First-principles data

We ran PET-OMAD-S (machine-learned potential) on Hf1 N3 Zr2 (Cmcm, No. 63) ((001)-plane biaxial strain: -3%) and found that its cell volume per atom is 11.1 Å³/atom.
When Ge1 O8 Si3 (P312, No. 149) (ordered P312 structure with 38% unlike-atom pairs) is calculated with PBEsol, the formation energy per atom is -2.56 eV per atom.
Experimentally, ZnS (sphalerite, F-43m) has a band gap of 3.8 eV (p-type). We ran GW (G0W0@PBE) on zinc-blende ZnS (F-43m, No. 216) (uniaxial strain ε = +1.6% along [111]) and found that its calculated smallest valence-to-conduction band gap at the same k-point is 3.248 eV.
We ran optB88-vdW on 2H-tungsten diselenide ((0001)-plane biaxial strain: +2%) and found that its lowest optical phonon frequency at Γ (imaginary shown as negative) is 20.01 cm-1.
When a sheet of BiSbSe3 is calculated with PBE, the IP is 5.53 eV.
When N3 Ru1 Zr2 (P-3m1, No. 164) is calculated with PBEsol, the electronic density of states near the Fermi level (within about 0.2 eV) is 0.320 states/eV per atom.
We ran SevenNet-0 (machine-learned potential) on Ni₄N (tetranickel nitride) (R-3m, No. 166) and found that its cell volume per atom is 9.9 Å³/atom.
When Nb1 S1 Se3 W1 (P3m1, No. 156) ((0001)-plane biaxial strain: -1%) is calculated with r²SCAN+D3(BJ), the εzz (z normal to the (0001) plane) is 0.333 %.
We ran PET-OMat-S (machine-learned potential) on C2 Nb1 Ta1 (P-6m2, No. 187) and found that its compression modulus is 228 GPa.
When Ge1 O4 Ti1 (F-43m, No. 216) is calculated with LAK, the formation energy per atom is -2.49 eV per atom.
We ran PBEsol on Fe1 Te2 Zr6 (P-62m, No. 189) and found that its electronic density of states near the Fermi level (within about 0.2 eV) is 0.816 states/eV per atom.
We ran MACE-MPA-0+D3(BJ) (machine-learned potential) on beta-gallium(III) oxide (C2/m, No. 12) ((001)-plane biaxial strain: -1.2%) and found that its elastic strain energy is 3.096 meV per atom and its half-trace of the in-plane stress tensor (compression negative) is -3.873 GPa.
We ran r2SCAN on Sr2SnPbO6 (I4/m) (remark: doubtful: it includes the strain energy of another functional's geometry) and found that its formation energy per atom is -2.21 eV per atom.
We ran PBE on a sheet of ZrPtSe3Te (remark: doubtful) and found that its work function φ is 4.51 eV.
We ran PBE+D3(BJ) on In4 S2 Se1 Te1 (P3m1, No. 156) (ordered P3m1 structure with 25% unlike-atom pairs) and found that its a is 4.031 Å, its c is 33.31 Å, its density is 5.171 g cm⁻³ and its nearest-neighbor distance averaged over all atoms is 2.650 Å.
Experiment gives Si0.5Ge0.5 (alloy, amorphous) an optical gap of 1.45 eV (film, hydrogenated a-Si,Ge:H, about 50 at.% Ge, glow discharge, Tauc plot). We ran GFN1-xTB (tight binding) on Ge1 Si1 (P-6m2, No. 187) (-1.5% (10-10) biaxial strain, out-of-plane dimension fixed) (remark: doubtful: the gap is so narrow that the bands may be crossed or inverted) and found that its calculated Eg is 0.08 eV.